With PET-OMat-S (machine-learned potential), we obtain for Mg5Hf3 (No. 123) a formation energy of 0.01 eV per atom. With BLYP+D3, we obtain for AlPS4 (No. 12) (remark: doubtful: it includes the strain energy of another functional's geometry) a formation energy of -0.74 eV per atom. With MACE-MPA-0 (machine-learned potential), we obtain for Hf3NiGe2 (No. 62) a formation energy of -0.67 eV per atom. With PET-MAD-S 1.6 (machine-learned potential), we obtain for Ag3PSe4 (No. 31) a formation energy of -0.17 eV per atom. With LDA, we obtain for an isolated sheet of Zr3TaTe8 (No. 166) (layer number N = 1) (remark: doubtful: it includes the strain energy of another functional's geometry) a formation energy of -0.65 eV per atom. With LDA, we obtain for ZrOTe (No. 129) (remark: doubtful: it includes the strain energy of another functional's geometry) a formation energy of -2.37 eV per atom. Calculations on CaHgO2 (No. 194) with r2SCAN yield a formation energy of -1.92 eV per atom. Calculations on Co3Ni2Si10 (I4/mmm) with SOGGA yield a formation energy of -0.63 eV per atom. Calculations on TaMn5 (No. 65) with r2SCAN (remark: doubtful) yield a formation energy of 0.10 eV per atom. Calculations on Ta2Al3 (No. 43) with r²SCAN+SOC (remark: doubtful: it includes the strain energy of another functional's geometry) yield a formation energy of -0.26 eV per atom. Experimentally, Ta2Al3 (phase not stated) has a formation enthalpy of -94.6 kJ/mol, or -0.196 eV/atom (298 K, Knudsen effusion mass spectrometry). With TM, we obtain for Y3Ag2Al (No. 164) (remark: doubtful: it includes the strain energy of another functional's geometry) a formation energy of -0.32 eV per atom. With SevenNet-0 (machine-learned potential), we obtain for Y2ScGe2 (No. 127) a formation energy of -0.89 eV per atom. With MACE-MPA-0 (machine-learned potential), we obtain for Be3Zn2CdSe3Te3 (No. 157) a formation energy of -0.55 eV per atom. Calculations on Ba3SnN (No. 194) with vdW-DF3-opt2 (remark: doubtful: it includes the strain energy of another functional's geometry) yield a formation energy of -0.73 eV per atom. Calculations on ordered Hf0.5Ti0.5Pd2 (No. 65) with r2SCAN yield a formation energy of -0.74 eV per atom. Calculations on LiZnCl3 (C2/m) with MACE-MPA-0+D3(BJ) (machine-learned potential) yield a formation energy of -1.58 eV per atom. With r2SCAN, we obtain for Ta2MnCuPt12 (I4/mmm) a formation energy of -0.59 eV per atom. Calculations on Sr3Au4Cu2 (No. 12) with optB88-vdW (remark: doubtful: it includes the strain energy of another functional's geometry) yield a formation energy of -0.65 eV per atom. With r2SCAN, we obtain for Pt4Ni4Ga (No. 139) (remark: doubtful) a formation energy of -0.26 eV per atom. Calculations on CoInSn (No. 127) with SevenNet-l3i5 (machine-learned potential) yield a formation energy of -0.08 eV per atom. With vdW-DF2, we obtain for a sheet of ScInS3 (P21/m) (1 layer) (remark: doubtful: it includes the strain energy of another functional's geometry) a formation energy of -1.28 eV per atom. Calculations on Zn2Al3GaSe8 (No. 166) with PBEsol yield a formation energy of -0.73 eV per atom. Calculations on CoRuNi2Si2 (No. 31) with optB86b-vdW (remark: doubtful: it includes the strain energy of another functional's geometry) yield a formation energy of -0.47 eV per atom. With TM, we obtain for Fr2TlRhF6 (No. 225) (remark: doubtful: it includes the strain energy of another functional's geometry) a formation energy of -2.25 eV per atom.